Simulation summary

Al(SCN)S (C2/m) by r2SCAN+rVV10 => E_f -0.5 eV/atom
C2N4S2 (C2/m) by HSE06+D3 => mean atomic volume 15 Å^3/atom
rock-salt YBi by DFT (r2SCAN) => theoretical density 7.83 g/cc, signed distance to the hull of all other phases (positive above) -295 meV/atom, cohesive energy E_c 4.33 eV/atom, N(E_F) 0.11 per eV per atom
Na3Ge2Cl7 (P1) by r2SCAN+rVV10 => theoretical density 2.46 g/cc, signed distance to the hull of all other phases (positive above) 32 meV/atom, cohesive energy E_c 3.25 eV/atom
ZnSiSbAs (Cc) by a calculation of effective masses (r2SCAN on HSE06's structure, without spin-orbit coupling) => average effective mass of holes 0.27 m₀, m*_DOS,e 0.48 m₀, electron effective mass in the lightest direction 0.17 m₀, m*_e along the heaviest axis 0.37 m₀, energy separation to the next conduction band at the CBM 0.04 eV, m*_DOS,h 0.30 m₀
moncheite (PtTe2) by PBEsol with the coupling to phonons => electronic heat capacity coefficient γ_el 4.20 mJ/(mol K²)
CaGaAlO4 (P1) by a calculation of effective masses (r2SCAN on HSE06's structure, without spin-orbit coupling) => hole effective mass in the lightest direction 5.87 m₀, hole effective mass in the heaviest direction 30.11 m₀, energy separation between the highest and second-highest valence bands at the VBM k-point 0.19 eV, smallest splitting between the lowest and next conduction bands near the conduction band minimum 2.03 eV, closest approach in energy of the top valence band to the next lower band around the VBM 0.06 eV
MoO3·2H2O (P2_1) by r2SCAN+rVV10 => theoretical E_gap 2.6 eV